(CH3Cl)2(Cl2) (space group P2_1/c) by HSE => calculated Eg (direct) 4.41 eV
Ti3Nb2Fe3Ru2Sb5 (space group Imm2), (051) facet by GGA-PBEsol => γ_surf 1.75 J/m2
FeAgAl2 (space group C2/m) by r²SCAN => E_f -0.06 eV per atom
MgSn2VO6 (space group R-3) by r2SCAN+U => bulk modulus B 167 GPa
NiCr3O6 (space group R3) by r2SCAN+U => volumetric mass density 5.36 g/cm³, formation energy with respect to competing phases 28 meV per atom
ordered HfNbMn3Ga0.5Al0.5 (space group R3m) by r2SCAN+DMFT at 600 K with a fixed double counting, paramagnetic => DMFT spectral gap in the paramagnetic state 0.0 eV, maximum DMFT instantaneous local moment √⟨m_z²⟩ 2.28 Bohr magnetons, maximum persistent local moment μ_loc (one Cartesian component, paramagnetic DMFT) 1.04 Bohr magnetons
NiCu6Sn (space group P4/nmm) by r²SCAN => E_f 0.01 eV per atom
MnTcO3 (space group R-3) by r2SCAN+U => volumetric mass density 5.89 g/cm³, formation energy with respect to competing phases -12 meV per atom
Sr3MnO4 (space group Pmmm) by r²SCAN => mean atomic volume 15.2 Å³ per atom
MnCoNiSi (space group F-43m) by r²SCAN => E_f -0.46 eV per atom
Y2CuHfO6 (space group C2/c) by r²SCAN => calculated Eg (direct) 1.31 eV
Ba2AgTaO5 (space group I4/mmm) by r²SCAN => mean atomic volume 16.0 Å³ per atom
nickel beryllide (NiBe) (space group P2_13), (110) facet, non-spin-polarized by r²SCAN => γ_surf 2.41 J/m2
BiCuP2Se6 (space group R-3) by r2SCAN+rVV10 => modulus of rigidity 15 GPa, Young's modulus E 37 GPa
Mn2Sn2O5 (space group P63/mmc) by r2SCAN+U+rVV10 => magnetic moment 0.00 μB/atom
ZnHfMoO6 (space group P-421m) by r²SCAN => volumetric mass density 6.96 g/cm³, formation energy with respect to competing phases 75 meV per atom, cohesive energy (E_coh) 5.90 eV per atom
CsMn2SbBr2 (space group P6_3/mmc) by r²SCAN => volumetric mass density 4.22 g/cm³, formation energy with respect to competing phases 146 meV per atom, cohesive energy (E_coh) 3.01 eV per atom
K14(Se3)(PO4)4 (space group P1) by r²SCAN => E_f -2.18 eV per atom
Gd2Mg2O5 (space group R-3m) by r²SCAN => max. atomic moment 6.80 Bohr magnetons, saturation magnetisation μ_0M_s 0.00 T, energy change from FM to the most stable non-FM ordering -5 meV per magnetic atom
Mg3TiSe5 (space group P21/m) by r2SCAN+rVV10 => calculated VBM–CBM gap 0.30 eV
gold(I) iodide (AuI) (space group P4_2/ncm) by r2SCANh => calculated VBM–CBM gap 2.73 eV
Li2Ca2NdYF12 (space group P1) by r2SCAN0 (remark: 4f levels left out) => calculated Eg (direct) 11.10 eV, calculated band gap including spin-orbit coupling 11.07 eV
Pt2FeAl (space group I4/mmm) by r²SCAN => magnetic moment 0.85 μB/atom
Co3NiSn2 (space group P4/mmm) by r²SCAN => mean atomic volume 13.8 Å³ per atom